## orthorhombic Sc3 Se2 Si1 in #71, spin-orbit: if heavy
anisotropic Eliashberg theory in r²SCAN results
superconducting transition temperature from anisotropic Eliashberg theory in r2SCAN, including any correction for spin-orbit coupling: 0.0 K